formula  space group  case  method  distance between the film's outermost nuclei other than H [Å]  shortest distance between two atoms other than H [Å]
orthorhombic GeSi  Iba2, no. 45  (100) surface, d$_{slab}$ = 6.8 Å, hydrogen termination  PBEsol  4.564  2.363